## ZnBa₂Si₂O₇ [#15]
r²SCAN results
bulk elastic modulus: 85 GPa

## strontium vanadate fluorapatite (V₃Sr₅O₁₂F)
r²SCAN results
mass density: 4.13 g cm⁻³
decomposition energy (negative if stable): -23 meV per atom
cohesive energy Ec: 5.99 eV per atom

## Al₂BaSb₂O₇ [#155]
HSE06, of the electrons alone, at long wavelengths results
birefringence: 0.106
refractive index: 1.766

## Ac₅Rh₂O₁₂ (actinium rhodium oxide) [#12]
Boltzmann equation in r2SCAN results
remark: without scattering by spins
ratio of maximum to minimum directional lattice thermal conductivity at room temperature from the Boltzmann transport equation with the r2SCAN functional: 1.84
lowest principal lattice thermal conductivity at room temperature from the phonon Boltzmann equation with r2SCAN force constants: 5.52 W/m-K
Tr(κL)/3 (r2SCAN, T = 300 K): 7.51 W/m-K

## Ca₃PbSe₄ (calcium lead selenide) [#47]
r²SCAN results
ε_elec from r2SCAN: 6.79

## CuAlSnS4 [Imma], temperature: 300, mass of: Cu, mass: 160.0
Boltzmann equation in r2SCAN+rVV10, with Cu's mass set to 160 results
orientation-averaged phonon thermal conductivity at room temperature from the Boltzmann transport equation using r²SCAN and a modified mass for one element: 4.72 W/m-K
maximum directional κL at room temperature from the r2SCAN phonon Boltzmann transport equation with one element's mass modified: 4.94 W/m-K
smallest principal component of the lattice thermal conductivity tensor at room temperature from the Boltzmann transport equation with r²SCAN and a modified mass for one element: 4.56 W/m-K
lattice thermal conductivity anisotropy κ_max/κ_min at room temperature with one element's mass changed (BTE, r2SCAN): 1.08
κ_lat (avg., isotopically pure, 300 K, r2SCAN-BTE, mass of one element modified): 4.78 W/m-K
mean phonon Γ/ω at room temperature (r2SCAN BTE, atomic mass of one species altered): 1.95 %

## monoclinic ZnAs₂
r²SCAN results
mass density: 5.12 g cm⁻³
decomposition energy (negative if stable): -91 meV per atom
cohesive energy Ec: 2.63 eV per atom
measured: density 5.08 g/cm³

## Na2ZnO2 [P21/c]
AMSET without the carriers' screening of phonons (r2SCAN's bands fitted to HSE06's, with spin-orbit coupling) results
ratio of POP to total scattering rate for electrons in the pristine crystal at T = 600 K: 100 %
n-type power factor anisotropy at 600 K (AMSET, best-axis peak over worst-axis value at the same doping): 1.0
AMSET power factor at 600 K and optimal electron doping along the most favourable axis: 1.6 μW/(cm K²)
electrical conductivity at an electron concentration of 10¹⁹ cm⁻³ and 600 K (AMSET): 22 S/cm
μn from AMSET at 600 K and 10¹⁹ electrons/cm³: 14 cm²/(V s)